{"compound": "Pd6Si2Ge", "space_group": "P-6", "method": "DFT (PBE)", "remark": "doubtful: it includes the strain energy of another functional's geometry", "enthalpy of mixing ΔH_mix from the P-62m end members Pd2Si and Pd2Ge [meV per atom]": -15.04}